Task: estimate the DD-PBE0 on HSE06 geometries result for N_{O}-Cuᵢ in m-HfO₂ (charge +1, spin 1/2, on the O site with 3 Hf at a mean 2.08 Å, about C1 symmetry, nucleus: Hf with 7 O at 2.04 to 2.23 Å and 1 Cu at 2.54 Å, 2.54 Å from the atom with the most spin) (remark: hardly checked against measurements for such a metal; the isotropic part lacks core polarization).
Answer: isotropic ¹⁷⁷Hf hyperfine coupling a -5.17 MHz and axial ¹⁷⁷Hf hyperfine coupling b (A∥ = a + 2b) -0.29 MHz